{"formula": "Al5N2P2Sb", "sg": "#160", "case": "+2.25% axial strain along [11-20] at fixed cross-section", "xc": "HSE06 hybrid DFT", "energy relative to the unstrained cell [meV/atom]": 2.686, "uniaxial stress, positive in tension [GPa]": 2.612}
{"formula": "ZnCoB", "sg": "#129", "xc": "GGA-PBEsol", "bulk modulus [GPa]": 189}
{"formula": "Si2S3O", "sg": "#5", "xc": "HSE06 hybrid DFT", "remark": "without LO-TO splitting", "highest zone-center phonon [cm-1]": 977}
{"formula": "GaTaO4", "sg": "#12", "xc": "vdW-DF", "remark": "doubtful: it includes the strain energy of another functional's geometry", "formation energy [eV/atom]": -2.55}
{"formula": "Sr4SnS5", "sg": "#139", "xc": "PET-OMAD-S (machine-learned potential)", "formation energy [eV/atom]": -1.85}
{"formula": "ZrSc3In2Al2", "sg": "#107", "xc": "PET-MAD-S 1.6 (machine-learned potential)", "volume [Å³/atom]": 20.7}
{"formula": "Rh2CdMg3", "sg": "#65", "xc": "DFT-LDA", "density of states within about 0.2 eV of the Fermi level [states/eV per atom]": 0.433}
{"formula": "Ni2CuAl3", "sg": "#65", "xc": "EAM (force field)", "volume [Å³/atom]": 13.5}
{"formula": "GeSi5", "sg": "#44", "case": "uniaxial [010] strain of -2.25%", "xc": "Tersoff (force field)", "volume [Å³/atom]": 20.2}
{"formula": "Sn2GeSi5", "sg": "#35", "xc": "DFT-LDA", "remark": "without LO-TO splitting", "highest zone-center phonon [cm-1]": 461}
{"formula": "SrCd3S4", "sg": "P4/mmm", "xc": "GGA-PBEsol", "formation energy [eV/atom]": -0.90}
{"formula": "NaRbTa2S4", "sg": "#164", "xc": "PET-MAD-S 1.6 (machine-learned potential)", "remark": "without LO-TO splitting", "highest zone-center phonon [cm-1]": 357}
{"formula": "CaLa2SnO6", "sg": "#146", "xc": "PBEsol+D3(BJ)", "volume [Å³/atom]": 14.1}
{"formula": "TiTaWMo", "sg": "#35", "xc": "EAM (force field)", "remark": "without LO-TO splitting", "highest zone-center phonon [cm-1]": 270}
{"formula": "CdY2Ag", "sg": "#123", "xc": "GGA-PBEsol", "density of states within about 0.2 eV of the Fermi level [states/eV per atom]": 1.011, "mean Fermi velocity [10⁵ m/s]": 2.758}
{"formula": "MgZrIrIn", "sg": "#216", "case": "+3% axial strain along [110] at fixed cross-section", "xc": "DFT-LDA", "energy relative to the unstrained cell [meV/atom]": 12.07, "uniaxial stress, positive in tension [GPa]": 7.065}
{"formula": "La2Fe2Al2C", "sg": "#12", "xc": "r2SCAN+rVV10", "calculated band gap [eV]": 0.00}
{"formula": "full-Heusler Ba2AuSb", "case": "(001)-plane biaxial strain: +4.5%", "xc": "GGA-PBEsol", "calculated band gap [eV]": 0.35}
{"formula": "Ba2MgF6", "sg": "#139", "case": "(001)-plane biaxial strain: +1.5%", "xc": "r2SCAN meta-GGA", "remark": "without LO-TO splitting", "highest zone-center phonon [cm-1]": 570}
{"formula": "Y2GeO5", "sg": "#36", "case": "ε_biax = +2% in the (001) plane, all other strains zero", "xc": "GGA-PBEsol", "static dielectric constant": 15.2}
{"formula": "ScGaN2", "sg": "#166", "case": "uniaxial [11-20] strain of +2.4%", "xc": "HSE06 hybrid DFT", "calculated smallest direct gap [eV]": 4.005}
{"formula": "Ba2CdO3", "sg": "#164", "xc": "DFT-LDA", "remark": "without LO-TO splitting", "highest zone-center phonon [cm-1]": 422}
{"formula": "Cd3Hg2Zn3S8", "sg": "#156", "xc": "PET-MAD-S 1.6+D3(BJ) (machine-learned potential)", "remark": "without LO-TO splitting", "highest zone-center phonon [cm-1]": 340}
{"formula": "NbWSiC3", "sg": "#156", "case": "(10-10)-plane biaxial strain: +0.8%", "xc": "GGA-PBEsol", "calculated band gap [eV]": 0.00}
{"formula": "V2SiO5", "sg": "#141", "case": "uniaxial [001] strain of -1.5%", "xc": "r2SCAN meta-GGA", "lattice constant a [Å]": 5.383, "lattice constant c [Å]": 12.23, "density [g/cm³]": 3.935, "mean distance to the nearest neighbour [Å]": 1.767, "shortest distance from O to its first shell of neighbours [Å]": 1.622, "longest distance from O to its first shell of neighbours [Å]": 2.037}
{"formula": "InGaO3", "sg": "#36", "case": "uniaxial [100] strain of +0.75%", "xc": "r2SCAN+D3(BJ)", "lowest optical phonon at the zone centre (negative if imaginary) [cm⁻¹]": 74.75}
{"formula": "Y3HfN4", "sg": "#65", "xc": "WC", "volume [Å³/atom]": 13.4}
{"formula": "CoNiCuAl3", "sg": "#156", "xc": "WC", "density of states within about 0.2 eV of the Fermi level [states/eV per atom]": 0.417}
{"formula": "HfScAu8Zn2", "sg": "P-1", "xc": "GGA-PBEsol", "volume [Å³/atom]": 17.0}
{"formula": "Mo3Se3S2Te", "sg": "#1", "xc": "MVS", "calculated band gap [eV]": 0.53}
{"formula": "MgLaSn", "sg": "#139", "xc": "r2SCAN meta-GGA", "lattice constant a [Å]": 4.581, "lattice constant c [Å]": 16.57, "density [g/cm³]": 5.384, "mean distance to the nearest neighbour [Å]": 3.189}
{"formula": "TaAu5", "sg": "#12", "case": "P = 3 GPa", "xc": "HSE06 hybrid DFT", "calculated band gap [eV]": 0.00}